First-principles data

Formula & Space group & Case & Theory & Remark & Result \\
\hline
Ca$_{2}$ScSbO$_{6}$ & #14 & - & MACE-MPA-0+D3(BJ) (machine-learned potential) & - & E$_{form}$ -3.0 eV per atom \\
Sc-Au-In compound Sc$_{5}$Au$_{4}$In & #123 & - & HISS & - & mean density of states in a window of roughly ±0.2 eV centred on E$_{F}$ 0.414 states/eV per atom \\
auricupride (AuCu$_{3}$) & - & substitutional Ga on the Au site, 1 out of 8 & LDA & - & mean density of states in a window of roughly ±0.4 eV centred on E$_{F}$ 0.303 states/eV per atom \\
(10$\bar{1}$0) Fe$_{6}$SiGe$_{2}$ surface & #189 & 11.2 Å slab & HSE06 & - & mean density of states in a window of roughly ±0.2 eV centred on E$_{F}$ 0.313 states/eV per atom; spin polarization ratio near the Fermi energy -12.04 %; max. atomic spin moment m$_{s}$ 3.040 Bohr magnetons \\
vanadium palladium nickel germanide VPd$_{4}$Ni$_{3}$Ge$_{4}$ & #38 & neutral native vanadium interstitial, 36-atom host supercell & r²SCAN & doubtful & mean density of states in a window of roughly ±0.4 eV centred on E$_{F}$ 0.497 states/eV per atom; spin polarization ratio near the Fermi energy -10.39 %; net μ$_{spin}$ per cell 4.955 Bohr magnetons; max. atomic spin moment m$_{s}$ 1.491 Bohr magnetons \\
Rh-Zn compound RhZn & #221 & (110) surface, 10.5 Å slab & HSE06 & - & computed energy gap 0.0 eV \\
Zr-Rh-Au compound Zr$_{2}$RhAu$_{6}$ & #12 & - & HSE12s & - & mean density of states in a window of roughly ±0.2 eV centred on E$_{F}$ 0.314 states/eV per atom \\
ordered TiSnS$_{0.5}$Se$_{3.5}$ & #156 & neutral Se vacancy defect (site 3 of 7), 36-atom host supercell & r²SCAN+D3(BJ) & - & mean radial shift ⟨Δr⟩ of the defect's first neighbours (negative if inward) 0.001 angstrom; largest displacement magnitude among host-lattice atoms 0.623 angstrom \\
(11$\bar{2}$0) ordered In$_{0.6}$Ga$_{0.4}$P$_{0.8}$Sb$_{0.2}$ surface & #160 & 8.2 Å slab & PBEsol & - & surface energy σ 0.5 J m⁻² \\
1T-vanadium(IV) selenide & - & - & r²SCAN+D3(BJ) & - & mean density of states in a window of roughly ±0.4 eV centred on E$_{F}$ 0.581 states/eV per atom; spin polarization ratio near the Fermi energy 78.18 %; max. atomic spin moment m$_{s}$ 1.232 Bohr magnetons \\
Ca-Mg compound Ca$_{4}$Mg & #114 & (001) surface, 15.4 Å slab & r²SCAN & - & surface energy σ 0.6 J m⁻² \\
yttrium thallium bismuth sulfide YTl$_{2}$BiS$_{4}$ & #10 & substitutional Pb on the Bi site, 1 out of 4 & PET-OMAD-S (machine-learned potential) & - & substitution energy 0.2 eV \\
arsenic dioxide (AsO$_{2}$) & - & substitutional Se on the O site (site 1 of 3) in a sheet, 1 out of 16 & LDA & doubtful & electron affinity (EA) 4.4 eV \\
NiO2 & R-3m & sheet, 1 layer & TASK & - & electron affinity (EA) 6.9 eV \\
NbW2Mo4 & Fmmm & (100) surface, 7.9 Å film & r²SCAN+SOC & - & work function Φ 4.1 eV \\
Y$_{6}$P$_{5}$Bi & #12 & - & r²SCAN & - & average bond length from P to its 6 closest atoms 2.871 angstrom \\
wurtzite ZnS & P63mc & Pt substituting for Zn, 1 in 18 & r²SCAN & - & a 3.794 angstrom; cell parameter along the c axis 6.301 angstrom; average nearest-neighbor distance at the 4-coordinate dopant site 2.390 angstrom; lattice volume change on a per-atom basis 0.246 % \\
lanthanum yttrium germanide LaYGe$_{3}$ & #63 & (001) surface, 6.0 Å slab & HSE06 & doubtful & mean density of states in a window of roughly ±0.2 eV centred on E$_{F}$ 0.469 states/eV per atom \\
Ti-Ta-Al compound Ti$_{4}$TaAl$_{5}$ & #123 & (101) surface, 8.3 Å slab & PBEsol & - & surface energy σ 2.2 J m⁻² \\
Fr2AsCl5 & I4mm & neutral Cl vacancy (site 2 of 2), 32-atom cell & HISS & - & computed gap between the highest occupied and lowest unoccupied levels 2.577 eV; net μ$_{spin}$ per cell 1 Bohr magnetons; max. atomic spin moment m$_{s}$ 0.381 Bohr magnetons \\
orthorhombic CuGeO3 & Pmma & Te substituting for Cu, 1 in 8 & rVV10 & not the ground state & substitution energy 1.3 eV \\
Ti4CrAlC2 & P-6m2 & - & HSE06 & doubtful: it includes the strain energy of another functional's geometry & E$_{form}$ -0.6 eV per atom \\
In3SbTe2 & Immm & (100) surface, 8.6 Å film & r²SCAN & - & surface energy σ 0.4 J m⁻² \\
(001) rock-salt yttrium monoselenide surface & #225 & 5.7 Å slab & WC & doubtful: it includes the strain energy of another functional's geometry & surface energy σ 0.5 J m⁻² \\
ZnAl$_{2}$GeN$_{4}$ & #121 & substitutional Ag on the Zn site, 1 out of 5 & r²SCAN & - & computed widest DOS gap near the Fermi level E$_{F}$ 2.421 eV; computed gap between the highest occupied and lowest unoccupied levels 0.035 eV \\
barium aluminum silicide Ba$_{5}$Al$_{5}$Si & #187 & substitutional La on the Ba site (5-fold site), 1 out of 15 & PBEsol & - & substitution energy -0.4 eV \\
bismuth molybdenum oxide Bi$_{2}$MoO$_{6}$ & #136 & substitutional Sb on the Bi site, 1 out of 8 & r²SCAN & doubtful: the cell's symmetry or starting geometry may have kept it from a lower structure & average nearest-neighbor distance at the 6-coordinate dopant site 2.358 angstrom \\
Zr-Au-Ag compound Zr$_{4}$AuAg & #123 & (110) surface, 6.9 Å slab & r²SCAN & - & surface energy σ 1.8 J m⁻² \\
(010) ordered Cd$_{0.75}$Hg$_{0.25}$S surface & #31 & 14.3 Å slab & HSE06 & - & ionization potential (IP) 6.5 eV \\
Ni4AuAl3 & P4/mmm & neutral Au vacancy, 32-atom cell, from the pure elements & r²SCAN & - & ΔE$_{f}$ 1.8 eV \\
(100) orthorhombic AISe surface & - & 7.3 Å slab & PBEsol & - & surface energy σ 0.3 J m⁻² \\
CsRbHCl & R3m & - & PBEsol & - & V/N 33 Å^3/atom \\